Simulation summary

[TiO(H2O)5]²⁺(aq) + C6H6O2(aq) ⇌ [Ti(C6H5O2)(OH)(H2O)4]²⁺(aq) + H2O, ligand, in any protonation state: catecholate by ωB97M-V/SMD//B3LYP-D4 with no outer waters (remark: not checked against measurements, and ωB97M-V/SMD's mean absolute error on binding constants is 8.1 log units) => log K at 25 °C -3.2, standard reaction free energy ΔG° at 25 °C 18.3 kJ mol⁻¹
the aqueous equilibrium [Sn(OH)4(H2O)2] + H2O2 ⇌ [Sn(HO2)(OH)3(H2O)2] + H2O, ligand, in any protonation state: peroxide by LC-ωPBE-D3(BJ)/SMD//B3LYP-D4 with no outer waters (remark: not checked against measurements, and ωB97M-V/SMD's mean absolute error on binding constants is 8.1 log units) => log K at 25 °C -1.5
equilibrium in water between reactants [B(OH)4]⁻ + C2H5NO2 and products [B(C2H4NO2)(OH)3]⁻ + H2O, ligand, in any protonation state: glycinate by ωB97M-V/SMD//B3LYP-D4 with 12 explicit outer waters plus a DLPNO-CCSD(T) correction found without them (remark: not checked against measurements, and ωB97M-V/SMD's mean absolute error on binding constants is 1.8 log units) => log K at 25 °C -2.0
the aqueous equilibrium [WO2(OH)2(H2O)2] + Cl⁻ + H⁺ ⇌ [WO2Cl(OH)(H2O)2] + H2O by DLPNO-CCSD(T)/CBS//B3LYP-D4 plus ωB97M-V/SMD solvation with no outer waters and a literature proton hydration energy (remark: not checked against measurements, and ωB97M-V/SMD's mean absolute error on binding constants is 8.1 log units) => log K at 25 °C 6.9
the aqueous equilibrium [MoO3(C2H4NO2)(OH)]²⁻ + C2H5NO2 ⇌ [MoO3(C2H4NO2)2]²⁻ + H2O, ligand, in any protonation state: glycinate by ωB97M-V/C-PCM//B3LYP-D4 with no outer waters (remark: not checked against measurements, and ωB97M-V/SMD's mean absolute error on binding constants is 8.1 log units) => log K at 25 °C 6.3
equilibrium in water between reactants [TeOF3(OH)2]⁻ + HF and products [TeOF4(OH)]⁻ + H2O by PBE0-D3(BJ)/SMD//B3LYP-D4 with 12 explicit outer waters (remark: not checked against measurements, and ωB97M-V/SMD's mean absolute error on binding constants is 1.8 log units) => log K at 25 °C -1.6
reaction [Zr(OH)2(H2O)6]²⁺ + C6H8O7 ⇌ [Zr(C6H6O7)(H2O)5]²⁺ + 3 H2O in aqueous solution, ligand, in any protonation state: citrate by LC-ωPBE-D3(BJ)/SMD//B3LYP-D4 with no outer waters (remark: not checked against measurements, and ωB97M-V/SMD's mean absolute error on binding constants is 8.1 log units) => log K at 25 °C 13.2
the aqueous equilibrium [BF2(OH)2]⁻ + HF ⇌ [BF3(OH)]⁻ + H2O by PBE0-D3(BJ)/SMD//B3LYP-D4 with 12 explicit outer waters (remark: not checked against measurements, and ωB97M-V/SMD's mean absolute error on binding constants is 1.8 log units) => log K at 25 °C 3.2
aqueous equilibrium [MoOF5]⁻ + HF ⇌ [MoF6(OH)]⁻ by LC-ωPBE-D3(BJ)/SMD//B3LYP-D4 with no outer waters (remark: not checked against measurements, and ωB97M-V/SMD's mean absolute error on binding constants is 8.1 log units) => log K at 25 °C -21.2
reaction of [MoO3(C2O4)]²⁻ with C2H2O4 in water to give [MoO2(C2O4)2]²⁻ and H2O, ligand, in any protonation state: oxalate by r2SCAN-D4/SMD//B3LYP-D4 with no outer waters (remark: not checked against measurements, and ωB97M-V/SMD's mean absolute error on binding constants is 8.1 log units) => log K at 25 °C 9.3
equilibrium in water between reactants [NbOF(OH)3(H2O)]⁻ + HF and products [NbOF2(OH)2(H2O)]⁻ + H2O by ωB97M-V/SMD//B3LYP-D4 with 12 explicit outer waters (remark: not checked against measurements, and ωB97M-V/SMD's mean absolute error on binding constants is 1.8 log units) => log K at 25 °C 8.3, standard reaction free energy ΔG° at 25 °C -47.4 kJ mol⁻¹
aqueous equilibrium [SiO2F2]²⁻ + HF + H2O ⇌ [SiF3(OH)3]²⁻ by PBE0-D3(BJ)/SMD//B3LYP-D4 with no outer waters (remark: not checked against measurements, and ωB97M-V/SMD's mean absolute error on binding constants is 8.1 log units) => log K at 25 °C 9.9